- V7Ge (Pm-3), (321) surface: r²SCAN WF 3.85 eV